| formula | functional | remark | result |
|---|---|---|---|
| the gas-phase reaction Co(MeCp)2 + H2O → Co(MeCp)(OH) + MeCpH | ωB97M-V//PBE0-D3(BJ) | not checked against measurements; a ground state's spin is unsure; the products need a change of spin; the barrier from the reactants' complex may be much higher | activation enthalpy at 298 K (one step, from separated reactants) 115.2 kJ/mol; Gibbs energy of activation at 298 K and 1 bar (one step, from separated reactants) 157 kJ/mol; Gibbs energy of activation at 500 K and 1 bar (one step, from separated reactants) 188 kJ/mol; Gibbs energy of activation at 700 K and 1 bar (one step, from separated reactants) 219 kJ/mol |
| the reaction NH2NH* → NHNH* + H* on Mo(321) | RPBE//rev-vdW-DF2 | - | activation barrier from the adsorbed reactant 0.94 eV |